HfGeTe3 (Pnma); r²SCAN; density: 6.29 g/cm³; energy above competing phases: 30 meV/atom; cohesive energy: 4.00 eV/atom
TiVSnC (#186); GGA-PBEsol; density: 6.90 g/cm³; energy above competing phases: 8 meV/atom; states at Fermi level: 0.72 per eV per atom
Sn4Se4I (I4/m); r²SCAN+rVV10; density: 5.64 g/cm³; energy above competing phases: 50 meV/atom; cohesive energy: 3.33 eV/atom; states at Fermi level: 0.29 per eV per atom
Sr₄MnTi₃O₁₂ (#166); r²SCAN+U; density: 5.26 g/cm³; energy above competing phases: 0 meV/atom
Sc₆SeS₃ (#11); r²SCAN; density: 3.76 g/cm³; energy above competing phases: 65 meV/atom; cohesive energy: 5.15 eV/atom; states at Fermi level: 0.47 per eV per atom
CdAl₄As₄Se (#160); r²SCAN; density: 4.18 g/cm³; energy above competing phases: 11 meV/atom; cohesive energy: 3.59 eV/atom
VMnCoGa (#216); r²SCAN; density: 7.93 g/cm³; energy above competing phases: 121 meV/atom; cohesive energy: 4.06 eV/atom; states at Fermi level: 0.44 per eV per atom
Ti₄Mn₂Si₅ (#72); r²SCAN; density: 4.84 g/cm³; energy above competing phases: 14 meV/atom; cohesive energy: 5.08 eV/atom; states at Fermi level: 0.36 per eV per atom